Relaxed structures from a DFT study of O on As's site at the Ga core of the perfect 60° dislocation in GaAs (F-43m)

They can include metastable forms and reference structures, such as a clean host or a free molecule. Learned potentials proposed many of the starting structures, and made any amorphous part.

The defect in the dipole's cell (As287Ga288O, charge +1), relaxed in r2SCAN:
576
Lattice="18.9511 -19.7375 -0.8986 22.6495 19.7375 0.508 0 0 16.0337" pbc="T T T"
As 24.815 -0.444 -0.239
As 22.951 -3.724 0.004
Ga 18.323 -2.878 -0.004
Ga 25.236 -2.89 0.003
Ga 23.144 -6.185 0.136
As 16.091 -3.754 0.086
O 29.503 -3.793 0.104
As 20.66 -16.859 0.214
Ga 23.038 -16.028 0.21
As 23.188 -13.562 0.238
As 25.585 -10.283 0.229
Ga 20.915 -9.458 0.223
As 20.845 -7 0.161
As 27.848 -6.942 0.193
Ga 16.257 -6.194 0.224
Ga 30.047 -5.787 0.215
Ga 16.162 -16.007 0.275
As 16.283 -13.563 0.331
Ga 25.55 -12.773 0.252
Ga 18.587 -12.735 0.269
As 18.614 -10.283 0.269
Ga 27.929 -9.461 0.267
Ga 14.062 -9.479 0.389
As 14.002 -7.058 0.392
Ga 11.643 -3.016 0.419
As 11.14 -0.64 0.39
As 11.778 -10.288 0.514
Ga 9.47 -6.369 0.623
Ga 33.662 -2.549 0.581
As 7.158 -7.053 0.728
As 9.47 -3.986 0.747
As 40.458 -0.431 0.671
As 33.646 -0.159 0.75
Ga 36.052 0.532 0.703
As 36.499 2.934 0.846
Ga 5.179 -2.858 0.88
Ga 32.131 3.971 1.014
Ga 34.439 7.045 0.965
As 5.72 -0.442 1.077
Ga 8.143 0.331 1.069
Ga 1.227 0.443 1.053
As 8.828 2.747 1.139
As 29.901 3.088 1.147
As 32.126 6.357 1.063
As 11.313 6.01 1.248
Ga 27.563 7.061 1.239
Ga 29.81 10.277 1.166
Ga 11.357 3.452 1.264
As 25.317 6.17 1.35
Ga 13.643 6.936 1.324
As 13.647 9.472 1.272
As 27.521 9.483 1.258
Ga 16 10.27 1.349
Ga 25.335 13.583 1.344
Ga 25.453 3.722 1.402
As 18.402 6.156 1.406
Ga 20.71 6.979 1.402
As 20.668 9.442 1.378
Ga 22.975 10.273 1.353
As 23.029 12.732 1.385
As 16.073 12.762 1.36
Ga 18.44 13.558 1.404
As 25.514 16.036 1.424
As 14.444 -0.541 1.544
As 16.248 2.842 1.46
As 23.212 2.854 1.499
Ga 18.551 3.689 1.488
As 18.672 16.024 1.473
Ga 21.044 16.87 1.473
As 28.329 -0.459 1.652
As 21.356 -0.442 1.745
Ga 16.67 0.391 1.666
Ga 23.613 0.414 1.719
Ga 28.867 -2.97 1.786
As 19.497 -3.718 2.026
As 26.51 -3.707 2.029
Ga 21.766 -2.883 1.988
Ga 30.303 0.848 1.972
Ga 14.927 -2.927 2.073
Ga 19.557 -16.02 2.229
Ga 22.038 -12.741 2.244
As 22.075 -10.279 2.23
Ga 24.4 -9.474 2.227
As 17.406 -7.014 2.229
As 24.332 -7.003 2.163
As 31.409 -6.766 2.222
Ga 19.68 -6.173 2.16
Ga 26.641 -6.174 2.192
As 17.222 -16.872 2.267
As 19.71 -13.565 2.266
As 29.108 -10.303 2.288
Ga 17.476 -9.459 2.279
Ga 15.182 -12.723 2.352
As 15.192 -10.291 2.379
Ga 12.864 -6.263 2.414
Ga 33.835 -6.131 2.435
As 12.746 -3.85 2.402
Ga 10.634 -9.52 2.542
As 10.608 -7.122 2.6
As 34.171 -3.655 2.624
Ga 36.597 -2.84 2.622
As 37.029 -0.405 2.706
Ga 39.406 0.435 2.693
Ga 6.073 -6.21 2.757
Ga 8.463 -3.093 2.793
Ga 32.582 0.75 2.814
As 6.162 -3.779 2.859
Ga 35.467 3.804 2.878
As 35.538 6.222 2.95
As 33.172 3.103 2.99
As 9.054 -0.726 3.096
As 2.29 -0.417 3.053
Ga 4.667 0.436 3.081
As 5.216 2.864 3.111
Ga 7.662 3.623 3.139
Ga 30.992 7.113 3.092
As 30.96 9.514 3.149
Ga 28.765 3.887 3.17
As 7.761 6.117 3.162
As 28.718 6.295 3.226
Ga 10.139 6.897 3.231
Ga 12.458 10.386 3.22
As 12.667 2.709 3.307
As 24.113 9.445 3.349
Ga 26.394 10.297 3.279
As 26.425 12.734 3.331
Ga 13.144 0.236 3.425
As 26.62 2.854 3.393
Ga 14.983 3.645 3.42
As 14.873 6.137 3.35
As 21.883 6.156 3.41
Ga 17.203 6.97 3.396
Ga 24.165 6.994 3.358
As 17.175 9.449 3.364
Ga 19.508 10.26 3.383
As 19.576 12.728 3.405
Ga 21.91 13.561 3.401
Ga 24.454 16.888 3.447
As 19.764 2.86 3.517
Ga 22.04 3.699 3.487
As 22.121 16.019 3.472
As 17.895 -0.442 3.718
Ga 20.154 0.413 3.709
Ga 27.094 0.42 3.662
As 24.841 -0.445 3.755
As 22.999 -3.716 4.013
As 30.336 -3.449 4.037
Ga 18.323 -2.876 4.009
Ga 25.303 -2.876 4.022
As 16.091 -3.752 4.097
As 20.661 -16.858 4.225
Ga 23.039 -16.026 4.22
As 23.192 -13.559 4.247
As 25.598 -10.277 4.238
Ga 20.917 -9.456 4.234
As 20.851 -6.995 4.174
As 27.944 -6.917 4.201
Ga 16.258 -6.192 4.234
Ga 23.152 -6.178 4.155
Ga 16.137 -16.028 4.283
As 16.276 -13.576 4.34
Ga 25.554 -12.767 4.261
Ga 18.581 -12.74 4.278
As 18.615 -10.286 4.278
Ga 27.94 -9.435 4.275
Ga 30.294 -5.983 4.261
Ga 14.064 -9.476 4.399
As 14.004 -7.055 4.401
Ga 11.643 -3.016 4.428
As 11.14 -0.64 4.399
As 11.78 -10.283 4.524
Ga 32.867 -2.708 4.509
Ga 9.469 -6.369 4.631
As 7.158 -7.053 4.737
As 40.461 -0.434 4.688
Ga 35.942 0.463 4.713
As 9.471 -3.986 4.755
As 33.52 -0.305 4.758
Ga 5.178 -2.859 4.89
As 36.472 2.881 4.855
Ga 32.141 3.981 5.03
Ga 34.443 7.052 4.976
As 5.72 -0.443 5.087
Ga 8.143 0.331 5.078
Ga 1.228 0.444 5.066
As 8.828 2.747 5.148
As 32.131 6.366 5.075
As 29.911 3.109 5.158
Ga 27.563 7.064 5.248
Ga 29.811 10.277 5.176
Ga 11.358 3.455 5.272
As 11.313 6.012 5.255
Ga 13.639 6.951 5.321
As 13.635 9.489 5.258
As 27.521 9.484 5.267
Ga 25.462 3.706 5.398
As 18.402 6.157 5.415
As 25.322 6.158 5.35
Ga 20.71 6.979 5.41
As 20.667 9.442 5.388
Ga 15.99 10.28 5.355
Ga 22.975 10.271 5.362
As 23.03 12.729 5.395
As 16.046 12.77 5.359
Ga 18.422 13.553 5.408
Ga 25.335 13.581 5.354
As 25.513 16.034 5.437
As 16.249 2.843 5.468
As 23.217 2.852 5.503
Ga 18.552 3.69 5.496
As 18.685 16.014 5.518
Ga 21.049 16.867 5.498
As 14.445 -0.539 5.552
As 21.372 -0.442 5.748
Ga 16.672 0.393 5.674
Ga 23.633 0.416 5.723
As 28.291 -0.363 5.759
As 19.512 -3.715 6.032
Ga 21.787 -2.883 5.99
Ga 28.951 -2.77 6.034
As 26.604 -3.662 6.05
Ga 14.926 -2.925 6.082
Ga 30.28 0.905 6.081
Ga 19.549 -16.021 6.235
As 22.087 -10.269 6.238
Ga 24.415 -9.455 6.232
As 17.409 -7.012 6.238
As 24.378 -6.979 6.165
Ga 19.684 -6.17 6.17
Ga 26.704 -6.142 6.183
As 17.211 -16.879 6.273
As 19.711 -13.563 6.274
Ga 22.041 -12.735 6.251
As 29.11 -10.311 6.297
Ga 17.477 -9.458 6.288
As 31.46 -6.873 6.305
Ga 15.182 -12.725 6.359
As 15.194 -10.292 6.387
Ga 12.863 -6.261 6.423
As 12.745 -3.849 6.412
Ga 33.839 -6.115 6.463
As 34.006 -3.629 6.519
Ga 10.634 -9.517 6.551
As 10.608 -7.12 6.609
Ga 36.455 -2.852 6.589
As 36.985 -0.427 6.703
Ga 39.374 0.426 6.693
Ga 6.072 -6.212 6.766
Ga 8.464 -3.093 6.801
Ga 32.579 0.738 6.809
As 6.164 -3.781 6.867
Ga 35.469 3.798 6.88
As 33.179 3.091 6.997
As 35.54 6.217 6.957
As 9.055 -0.726 7.104
As 2.29 -0.418 7.064
Ga 4.666 0.435 7.091
As 5.216 2.863 7.12
Ga 7.66 3.622 7.148
Ga 30.994 7.118 7.103
Ga 28.766 3.901 7.179
As 7.761 6.114 7.17
As 28.719 6.306 7.238
Ga 10.136 6.895 7.24
As 30.961 9.518 7.159
As 12.666 2.711 7.314
Ga 12.475 10.332 7.26
Ga 26.394 10.294 7.29
As 26.425 12.731 7.341
Ga 13.144 0.238 7.432
As 26.606 2.902 7.425
Ga 14.981 3.651 7.425
As 14.868 6.143 7.353
As 21.883 6.155 7.418
Ga 17.199 6.974 7.403
Ga 24.168 6.985 7.363
As 24.114 9.438 7.356
As 17.169 9.453 7.37
Ga 19.503 10.262 7.391
As 19.565 12.729 7.413
Ga 21.901 13.558 7.408
As 19.767 2.86 7.524
Ga 22.043 3.699 7.495
As 22.122 16.015 7.492
Ga 24.455 16.886 7.461
As 17.899 -0.439 7.724
Ga 20.162 0.413 7.713
Ga 27.046 0.489 7.718
As 24.826 -0.438 7.779
As 23.014 -3.71 8.021
Ga 18.327 -2.874 8.012
Ga 25.322 -2.871 8.016
As 16.094 -3.751 8.102
As 20.655 -16.86 8.231
Ga 23.035 -16.026 8.226
As 25.601 -10.274 8.245
Ga 20.921 -9.452 8.239
As 20.864 -6.991 8.178
As 27.947 -6.917 8.215
Ga 16.256 -6.191 8.24
Ga 23.17 -6.173 8.153
As 30.331 -3.427 8.202
Ga 16.133 -16.031 8.29
As 16.277 -13.578 8.348
As 23.191 -13.558 8.254
Ga 25.554 -12.766 8.268
Ga 18.581 -12.739 8.286
As 18.618 -10.284 8.285
Ga 27.945 -9.437 8.282
Ga 30.286 -5.981 8.28
Ga 14.063 -9.477 8.406
As 14.002 -7.056 8.409
Ga 11.642 -3.014 8.436
As 11.14 -0.638 8.407
As 11.78 -10.286 8.532
Ga 32.868 -2.735 8.524
Ga 9.47 -6.368 8.64
As 7.159 -7.053 8.746
As 40.44 -0.436 8.688
Ga 35.926 0.454 8.717
As 9.47 -3.985 8.764
As 33.516 -0.319 8.76
Ga 5.183 -2.86 8.898
As 36.469 2.873 8.861
Ga 32.14 3.973 9.032
Ga 34.443 7.048 8.982
As 5.723 -0.444 9.095
Ga 8.146 0.331 9.086
Ga 1.215 0.442 9.07
As 32.13 6.36 9.082
As 8.829 2.746 9.156
As 29.907 3.105 9.166
Ga 29.81 10.278 9.186
Ga 11.357 3.455 9.281
As 11.313 6.009 9.264
Ga 13.645 6.935 9.34
Ga 27.563 7.063 9.263
As 13.646 9.459 9.288
As 27.522 9.484 9.279
Ga 25.452 3.725 9.43
As 18.399 6.159 9.422
As 25.317 6.172 9.37
Ga 20.708 6.98 9.418
As 20.663 9.442 9.395
Ga 15.991 10.281 9.367
Ga 22.973 10.269 9.367
As 23.025 12.727 9.401
As 16.051 12.773 9.376
Ga 18.416 13.561 9.42
Ga 25.332 13.579 9.361
As 25.519 16.031 9.444
As 16.245 2.849 9.475
As 23.212 2.856 9.518
Ga 18.55 3.692 9.503
As 18.616 16.026 9.49
Ga 21.002 16.866 9.492
As 14.445 -0.539 9.558
Ga 16.67 0.396 9.679
Ga 23.622 0.42 9.743
As 21.364 -0.441 9.761
As 28.279 -0.36 9.792
As 19.509 -3.716 10.035
Ga 21.783 -2.882 9.99
As 26.593 -3.663 10.075
Ga 14.926 -2.925 10.087
Ga 30.275 0.9 10.087
Ga 19.548 -16.021 10.243
As 22.086 -10.27 10.245
Ga 24.414 -9.456 10.238
As 17.407 -7.013 10.242
As 24.376 -6.98 10.173
Ga 19.682 -6.171 10.169
Ga 26.703 -6.144 10.197
Ga 28.927 -2.762 10.168
As 17.21 -16.879 10.281
As 19.711 -13.564 10.282
Ga 22.04 -12.736 10.259
As 29.109 -10.312 10.307
Ga 17.476 -9.459 10.293
As 31.46 -6.875 10.317
Ga 15.181 -12.726 10.365
As 15.193 -10.293 10.394
Ga 12.863 -6.262 10.43
As 12.746 -3.849 10.418
Ga 33.836 -6.113 10.478
Ga 10.633 -9.519 10.558
As 10.607 -7.122 10.617
As 33.995 -3.626 10.553
Ga 36.446 -2.851 10.6
As 36.983 -0.426 10.709
Ga 39.371 0.426 10.7
Ga 6.073 -6.211 10.774
Ga 8.465 -3.093 10.811
Ga 32.579 0.736 10.798
As 6.166 -3.78 10.877
Ga 35.468 3.796 10.882
As 33.178 3.088 11.002
As 35.539 6.216 10.964
As 9.056 -0.725 11.113
As 2.288 -0.419 11.064
Ga 4.665 0.435 11.095
As 5.215 2.863 11.125
Ga 30.993 7.112 11.109
Ga 7.66 3.621 11.154
Ga 28.762 3.884 11.193
As 7.76 6.114 11.177
Ga 10.136 6.894 11.248
As 30.96 9.513 11.167
As 12.667 2.711 11.323
As 28.719 6.293 11.25
Ga 12.474 10.331 11.273
Ga 26.393 10.297 11.298
As 26.425 12.733 11.348
Ga 13.145 0.238 11.44
As 26.604 2.883 11.444
Ga 14.982 3.651 11.44
As 14.868 6.145 11.376
As 21.88 6.157 11.427
Ga 17.199 6.975 11.414
Ga 24.16 6.998 11.375
As 24.111 9.447 11.365
As 17.167 9.456 11.383
Ga 19.502 10.264 11.4
As 19.562 12.731 11.422
Ga 21.899 13.558 11.416
As 19.761 2.86 11.532
Ga 22.036 3.7 11.506
As 22.112 16.016 11.476
Ga 24.448 16.886 11.458
As 17.891 -0.441 11.73
Ga 20.151 0.413 11.721
As 24.822 -0.437 11.798
Ga 27.06 0.457 11.766
As 22.989 -3.716 12.028
Ga 18.322 -2.877 12.015
Ga 25.287 -2.872 12.012
Ga 23.149 -6.18 12.15
As 16.09 -3.754 12.108
As 20.66 -16.859 12.237
Ga 23.038 -16.026 12.233
Ga 20.916 -9.457 12.245
As 20.849 -6.997 12.181
As 27.94 -6.919 12.23
Ga 16.256 -6.194 12.247
Ga 16.136 -16.029 12.298
As 23.191 -13.56 12.262
Ga 25.554 -12.768 12.275
Ga 18.58 -12.741 12.293
As 18.614 -10.287 12.292
As 25.597 -10.278 12.253
Ga 27.939 -9.437 12.289
Ga 30.29 -5.988 12.292
As 16.276 -13.577 12.355
Ga 14.06 -9.48 12.413
As 14.001 -7.059 12.416
As 30.312 -3.451 12.357
Ga 11.644 -3.015 12.445
As 11.141 -0.639 12.415
As 11.776 -10.291 12.539
Ga 9.47 -6.369 12.648
Ga 32.856 -2.703 12.551
As 40.457 -0.435 12.687
Ga 35.942 0.461 12.724
As 7.159 -7.053 12.754
As 9.472 -3.986 12.773
As 33.52 -0.302 12.763
Ga 5.178 -2.858 12.904
As 36.47 2.88 12.868
Ga 32.129 3.956 13.036
Ga 34.436 7.042 12.988
As 5.72 -0.442 13.101
Ga 8.144 0.331 13.095
Ga 1.226 0.443 13.073
As 32.124 6.346 13.089
As 8.829 2.747 13.164
As 29.905 3.053 13.175
Ga 29.81 10.277 13.193
Ga 11.358 3.455 13.29
As 11.313 6.012 13.274
Ga 27.561 7.064 13.268
As 13.633 9.493 13.32
As 27.521 9.485 13.286
Ga 25.444 3.733 13.429
As 18.401 6.157 13.43
As 25.313 6.178 13.375
Ga 13.639 6.952 13.36
Ga 20.708 6.98 13.427
As 20.666 9.443 13.402
Ga 15.989 10.284 13.381
Ga 22.973 10.273 13.378
As 23.028 12.731 13.408
As 16.041 12.777 13.396
Ga 18.417 13.556 13.434
Ga 25.334 13.583 13.368
As 25.513 16.035 13.447
As 16.247 2.843 13.485
As 23.208 2.855 13.525
Ga 18.55 3.69 13.513
As 18.655 16.021 13.474
Ga 21.031 16.867 13.491
As 14.444 -0.541 13.568
Ga 16.67 0.392 13.689
As 28.299 -0.487 13.842
As 21.35 -0.441 13.768
Ga 23.606 0.415 13.755
As 19.495 -3.719 14.042
Ga 21.763 -2.882 13.997
As 26.493 -3.712 14.085
Ga 14.928 -2.928 14.096
Ga 30.254 0.844 14.128
Ga 19.555 -16.021 14.25
Ga 24.398 -9.477 14.244
As 24.325 -7.008 14.173
Ga 19.679 -6.173 14.179
Ga 26.632 -6.18 14.187
As 17.22 -16.872 14.288
As 19.709 -13.566 14.29
Ga 22.037 -12.743 14.267
As 22.073 -10.281 14.253
As 29.106 -10.305 14.316
Ga 17.475 -9.46 14.302
As 17.405 -7.015 14.252
Ga 15.18 -12.725 14.373
As 15.191 -10.293 14.402
As 31.413 -6.766 14.383
Ga 12.863 -6.263 14.439
As 12.747 -3.851 14.428
Ga 28.847 -3.019 14.367
Ga 33.84 -6.118 14.514
As 34.09 -3.628 14.514
Ga 10.633 -9.521 14.566
As 10.608 -7.123 14.625
Ga 36.557 -2.836 14.593
As 37.025 -0.406 14.71
Ga 39.405 0.434 14.702
Ga 6.073 -6.21 14.782
Ga 8.463 -3.093 14.818
Ga 32.587 0.742 14.795
As 6.162 -3.779 14.883
Ga 35.467 3.802 14.887
As 33.175 3.095 15.014
As 35.537 6.22 14.971
As 9.055 -0.725 15.121
As 2.289 -0.416 15.074
Ga 4.666 0.436 15.104
As 5.216 2.864 15.134
Ga 30.991 7.112 15.114
Ga 7.662 3.622 15.163
Ga 28.765 3.881 15.187
As 7.761 6.116 15.187
As 30.96 9.512 15.174
As 12.667 2.709 15.332
As 28.719 6.291 15.251
Ga 10.139 6.895 15.257
Ga 26.393 10.298 15.306
Ga 12.454 10.379 15.313
Ga 13.144 0.235 15.45
As 26.598 2.895 15.433
Ga 14.982 3.645 15.446
As 14.872 6.138 15.378
As 21.881 6.157 15.436
Ga 17.203 6.97 15.421
Ga 24.162 6.996 15.385
As 17.175 9.45 15.386
As 24.112 9.447 15.374
Ga 19.508 10.261 15.408
As 19.574 12.729 15.427
As 26.425 12.734 15.356
Ga 21.908 13.561 15.423
As 19.762 2.859 15.542
Ga 22.037 3.7 15.514
As 22.119 16.019 15.487
Ga 24.453 16.889 15.467
As 17.891 -0.443 15.742
Ga 20.149 0.412 15.733
Ga 27.041 0.479 15.709
